Q: What does r2SCAN+D3(BJ)-ATM give for orthorhombic ordered CdS0.875Se0.125 (Pmm2, No. 25)?
A: The calculated maximum gap around the Fermi energy is 1.431 eV and the calculated electronic gap between occupied and empty levels is 1.431 eV.

Task: estimate the SCAN+rVV10 result for magnesium replacing strontium (MgSr) (4-fold site) in orthorhombic strontium hafnium oxide (Cmcm, No. 63) (25% Mg).
Answer: calculated maximum gap around the Fermi energy 4.538 eV and calculated electronic gap between occupied and empty levels 4.538 eV
In experiments on undoped SrHfO3 (cubic perovskite, Pm-3m), the band gap is 6.1 eV.

Task: estimate the revTPSS result for Mg2CdTeO6 (R3).
Answer: calculated maximum gap around the Fermi energy 2.162 eV and calculated electronic gap between occupied and empty levels 2.162 eV

Q: What does evGW0@r2SCAN give for monoclinic ordered AlTa0.5Nb0.5O4 (Cm, No. 8)?
A: The calculated maximum gap around the Fermi energy is 6.349 eV and the calculated electronic gap between occupied and empty levels is 6.349 eV.

Q: What does GW (G0W0@r2SCAN) give for rhombohedral NaCa2AgBr6 (R3, No. 146)?
A: The calculated maximum gap around the Fermi energy is 5.418 eV and the calculated electronic gap between occupied and empty levels is 5.418 eV.

Q: What does LDA give for Ta substituting for Pb in PbO (P4/nmm) (12.5% Ta)?
A: The calculated maximum gap around the Fermi energy is 0.489 eV and the calculated electronic gap between occupied and empty levels is 0.000 eV.
Measurements on undoped PbO (tetragonal, P4/nmm) find a band gap of 1.9 eV (indirect).

Task: estimate the HSE06 result for pseudobrookite magnesium dititanate.
Answer: calculated maximum gap around the Fermi energy 4.482 eV and calculated electronic gap between occupied and empty levels 4.482 eV
Measurements on MgTi2O5 (Cmcm) find a band gap of 3.4 eV (pseudobrookite).

Q: What does SCAN0 give for germanium replacing bismuth (GeBi) in orthorhombic bismuth metasilicate (Cmc21, No. 36) (1 in 8)?
A: The calculated maximum gap around the Fermi energy is 3.263 eV, the calculated electronic gap between occupied and empty levels is 3.263 eV, the net spin magnetization integrated over the cell is 1 Bohr magnetons and the maximum local spin moment is 0.359 Bohr magnetons.

Task: estimate the PBEsol result for a neutral S vacancy in BSF (Amm2) (24-atom cell).
Answer: calculated maximum gap around the Fermi energy 2.630 eV and calculated electronic gap between occupied and empty levels 2.630 eV

Q: What does r2SCAN give for cubic Cs2KMoF6 (Fm-3m, No. 225)?
A: The calculated maximum gap around the Fermi energy is 3.044 eV and the calculated electronic gap between occupied and empty levels is 3.044 eV.

Task: estimate the HSE06 result for manganese replacing copper (MnCu) in tetragonal Cu2CdGeTe4 (I-42m, No. 121) (1 in 8) (remark: doubtful: the moment doesn't fit the electron count, so bands are partly filled on this k-mesh).
Answer: calculated maximum gap around the Fermi energy 0.492 eV, calculated electronic gap between occupied and empty levels 0.000 eV, net spin magnetization integrated over the cell 4.75 Bohr magnetons and maximum local spin moment 4.549 Bohr magnetons

Q: What does DD-RSH-CAM give for trigonal LiLuSTe (P3m1, No. 156)?
A: The calculated maximum gap around the Fermi energy is 2.932 eV and the calculated electronic gap between occupied and empty levels is 2.932 eV.

Q: What does r2SCAN+rVV10 give for orthorhombic Cs2TiSb2 (Ibam, No. 72)?
A: The calculated maximum gap around the Fermi energy is 0.354 eV and the calculated electronic gap between occupied and empty levels is 0.354 eV.

Task: estimate the HSE06 result for a neutral aluminum-site vacancy (VAl) (site 2 of 5) in monoclinic ordered Ga0.375Al0.625As0.875Sb0.125 (Cm, No. 8) (32-atom cell).
Answer: calculated maximum gap around the Fermi energy 0.786 eV and calculated electronic gap between occupied and empty levels 0.000 eV

Task: estimate the vdW-DF2 result for orthorhombic ordered CdS0.625Se0.125Te0.25 (Pmm2, No. 25).
Answer: calculated maximum gap around the Fermi energy 0.314 eV and calculated electronic gap between occupied and empty levels 0.314 eV

Task: estimate the HSE06 result for a neutral sulfur-site vacancy (VS) (2-fold site) in monoclinic In2Ga3P3S3 (Pm, No. 6) (33-atom cell).
Answer: calculated maximum gap around the Fermi energy 1.573 eV and calculated electronic gap between occupied and empty levels 1.573 eV